Simulation summary

Zn₄AuPt₃(110) surface (space group P4/mmm, No. 123), thickness t = 8.1 Å | r2SCAN+SOC | work function Φ 4.8 eV
Ga₂ZnRh₄Mg (space group P4/mmm, No. 123) | DFT (r2SCAN) | lattice parameter a 4.257 Å | cell parameter along the c axis 6.027 Å | D_calc 9.742 g/cc | average nearest-neighbor distance 2.599 Å | mean Mg–neighbor distance (8 nearest neighbors) 2.626 Å
ruthenium dioxide (RuO₂) (space group P4₂/mnm, No. 136), substitutional Na on the Ru site (Na_Ru), sublattice concentration 1/8 | hybrid DFT (HSE06) | ΔE_sub 1.5 eV
high-temperature Ru₂Ge₃, substitutional Zn on the Ge site (Zn_Ge) (5-fold site), sublattice concentration 1/24 | mBEEF (remark: doubtful: it includes the strain energy of another functional's geometry) | ΔE_sub 1.5 eV
Al₈Ru, (100)-oriented film, ≈13-Å-thick layer, film plane {110} in the underlying cubic frame, outermost Al exchanged for Ti | hybrid DFT (HSE06) | magnetization M 0.3 μB/atom
Ta2CN (space group Cmc21), (110) surface, 12.4 Å film | hybrid DFT (HSE06) | work function Φ 2.9 eV
La4InCl5 (space group C2/m), neutral Cl vacancy (site 2 of 3), 30-atom cell | DFT (r2SCAN) | average DOS within approximately ±0.4 eV of the Fermi level 0.584 states/eV per atom
ordered Mg₀.₂₅Zn₀.₇₅O(100) surface (space group C2/m, No. 12), thickness t = 11.0 Å | mTASK | electron affinity χ 2.3 eV
Ti3Ni2 (space group P4/mmm) | AM05 | average DOS within approximately ±0.2 eV of the Fermi level 1.256 states/eV per atom
TaRu2RhAl2 (space group P4mm), neutral Rh-on-Ru antisite (site 2 of 4), 48-atom cell | DFT (r2SCAN) | average DOS within approximately ±0.4 eV of the Fermi level 0.528 states/eV per atom
Ni₄SrSbAs₂ (space group P4/mmm, No. 123), neutral As-on-Ni antisite (As_Ni), 32 atoms per supercell, pure elements as reference | DFT (r2SCAN) | defect formation energy 1.0 eV
PbSe2 (space group Pa-3), (110) surface, 7.6 Å film | HSE12 (remark: doubtful) | work function Φ 5.0 eV
Ge₂TeSe₂S₄ (space group C2/m, No. 12) | vdW-DF3-opt2 (remark: doubtful: it includes the strain energy of another functional's geometry) | mixing energy relative to Ge₂TeSe₆ and Ge₂TeS₆ in the C2/m structure 17.68 meV/atom
HfPdAgIn (space group F-43m) | hybrid DFT (HSE06) | average DOS within approximately ±0.2 eV of the Fermi level 0.291 states/eV per atom | mean magnitude of the group velocity on the Fermi surface 6.622 10⁵ m/s
ordered InSe₀.₇₅S₀.₂₅ (space group P3m1, No. 156), neutral In vacancy (V_In) (site 4 of 4), periodic cell with 32 atoms | rev-vdW-DF2 (remark: doubtful) | net spin magnetic moment per cell 0.493 Bohr magnetons | largest single-site spin moment (m_max) 0.049 Bohr magnetons
Sb₄Te₃ (space group R3̄m, No. 166) | hybrid DFT (HSE06) | calculated HOMO-LUMO gap 0.000 eV
2H-zinc sulfide, substitutional Cr on the Zn site (Cr_Zn), 12.5% Cr substitution | DFT-PBEsol | net spin magnetic moment per cell 4 Bohr magnetons | largest single-site spin moment (m_max) 3.271 Bohr magnetons
Cu₃Ti₂Si (space group P6₃/mmc, No. 194) | DFT-PBEsol | magnetization M 0.4 μB/atom
hcp cobalt, substitutional Zr (Zr_Co), sublattice concentration 1/36 | DFT-PBEsol (remark: doubtful) | net spin magnetic moment per cell 53.3 Bohr magnetons
WTa₃Se₈ (space group Cm, No. 8), neutral Se vacancy (V_Se) (site 8 of 8), 36 atoms per supercell, pure elements as reference | DFT (r2SCAN) (remark: doubtful: it includes the strain energy of another functional's geometry) | defect formation energy 2.3 eV
ordered Sn₀.₅Ge₀.₂₅Si₀.₂₅ (space group Pm, No. 6) | HSE12s | average DOS within approximately ±0.4 eV of the Fermi level 0.044 states/eV per atom
SnCdO₂(110) surface (space group P2₁/m, No. 11), thickness t = 8.3 Å | r2SCAN+D3(BJ)-ATM | IP 4.9 eV
CdMg₂CaSe₄ (space group I4/mmm, No. 139) | PET-MAD-S 1.6 (machine-learned potential) | Voigt–Reuss–Hill shear modulus 37.08 GPa | E_Hill 92.88 GPa | C11 117.1 GPa | C12 30.34 GPa | C13 36.18 GPa | C33 123.6 GPa
In₂Ni₂Ca(100) surface (space group I4/mmm, No. 139), thickness t = 6.5 Å | SevenNet-l3i5 (machine-learned potential) | surface energy σ 0.6 J/m²
CaTiO3 (space group Imma), neutral O vacancy (3-fold site), 40-atom cell | hybrid DFT (HSE06) (remark: doubtful: the moment doesn't fit the electron count, so bands are partly filled on this k-mesh) | calculated widest band gap in the vicinity of the Fermi level 2.878 eV | calculated HOMO-LUMO gap 0.000 eV | net spin magnetic moment per cell 1 Bohr magnetons | largest single-site spin moment (m_max) 0.084 Bohr magnetons; vs measured: undoped CaTiO3 (Pnma): band gap = 3.5 eV (approximate value)
Ir₂Cr(101̄0) surface (space group P6̄2m, No. 189), thickness t = 6.2 Å | DFT (r2SCAN) (remark: doubtful: it includes the strain energy of another functional's geometry) | surface energy σ 2.3 J/m²
BiPdMg₄(001) surface (space group C2/c, No. 15), thickness t = 5.3 Å | r2SCAN+SOC | average DOS within approximately ±0.2 eV of the Fermi level 0.362 states/eV per atom
Ga₂LaSi₂ (space group P3̄m1, No. 164) | DFT-PBEsol | cell volume per atom 21 Å3/atom
TaTi4C5 (space group I4/m), (001) surface, 8.7 Å film | hybrid DFT (HSE06) (remark: doubtful: it includes the strain energy of another functional's geometry) | surface energy σ 1.8 J/m²
Rh2ZnGe (space group P4/mmm), (110) surface, 8.5 Å film | DFT-PBEsol (remark: doubtful) | average DOS within approximately ±0.2 eV of the Fermi level 0.436 states/eV per atom
IrTi₃ (space group Immm, No. 71), neutral Ir vacancy (V_Ir), periodic cell with 36 atoms | r2SCAN+SOC | average DOS within approximately ±0.4 eV of the Fermi level 0.993 states/eV per atom
VCaB₄ (space group P6/mmm, No. 191) | vdW-DF-cx (remark: doubtful: it includes the strain energy of another functional's geometry) | formation enthalpy -0.5 eV atom⁻¹